DFT results

[ωB97X-D3(BJ)] metathesis reaction Ir(CH₃)F₅ + Al(CH₃)₃ → Ir(CH₃)₂F₄ + Al(CH₃)₂F in the gas phase: R_Ir–F (reacting bond in reactant 1) = 1.84 Å, Ir-F Mayer BO (reacting bond, reactant 1) = 0.94, Hirshfeld partial charge on the Ir atom of the first reactant = 0.80 e, internuclear distance of the reacting Al–C bond in the second reactant = 1.96 Å, Mayer bond index for the Al-C bond that reacts in the second reactant = 1.05, Hirshfeld charge of the aluminum atom in the second reactant = 0.59 e